[HSE06] C5 Hf2 Ta2 W1 in R-3m: density of states within about 0.4 eV of the Fermi level = 0.241 states/eV per atom
[PET-OMat-S (machine-learned potential)] PdNi2Au3Sn6 in P-3m1, (10-10) surface, 7.1 Å film: surface energy = 0.66 J/m²
[r2SCAN] Ag5 Au6 Ge1(010) slab in C2/m, 8.6 Å thick: work function = 4.41 eV
[HSE06] Ga1 Ge2 Pd8(001) slab in Immm, 5.8 Å thick: density of states within about 0.2 eV of the Fermi level = 0.325 states/eV per atom
[r2SCAN+SOC] Nb4 Pt1 Ta5(110) slab in P4/mmm, 9.3 Å thick: density of states within about 0.2 eV of the Fermi level = 1.012 states/eV per atom
[HSE06] Br6 Cs2 Tc1, thin film exposing the (110) face, approximately 11 Å thick, indexed in the ordered unit cell, with I on the outermost Br sites (remark: doubtful: the cells may be in different spin or electronic states, so their differences needn't come from the stated change): density of states within about 0.2 eV of the Fermi level = 0.444 states/eV per atom
[LDA] K2FeGeTe4 in I-42m: largest spin moment on one atom = 3.274 μB
[PBEsol] Ir8 Nb1(100) slab in I4/mmm, 8.2 Å thick: surface energy = 3.40 J/m²
[r2SCAN] CoNi2Cu2Al5 in P4mm: magnetic moment = 0.08 μB per atom
[r2SCAN] Cu2 O4 Sr1 in I41/a, platinum substituting for copper (Pt_Cu), on 1 of 8 sublattice sites: net spin moment of the cell = 1 μB, largest spin moment on one atom = 0.419 μB
[LDA] Cd2 Se3 Zn1, thin film exposing the (110) face, ~8 Å slab cut parallel to {21-30} of the hexagonal parent structure, with Te occupying the outermost Se sites: theoretical band gap = 1.60 eV
[HSE06] KRhTe2 in P-3m1, Ru substituting for Rh, 1 in 9 (remark: doubtful: it includes the strain energy of another functional's geometry): substitution energy = 1.39 eV